Calculated properties

zinc-blende ZnS [F-43m]
functional: vdW-DF-cx
energy difference ΔE with respect to the P63mc phase: 0.09 meV/atom

SiC [P3m1]
functional: DFT (r2SCAN)
energy difference ΔE with respect to the P63mc phase: 0.99 meV/atom